Computed values

BiPdAcSb in #129, (001)-oriented surface by RPBE → RPBE E_ads(CH₄, molecular) -0.07 eV, RPBE energy of CH₄ fragments coadsorbed on neighboring sites 1.11 eV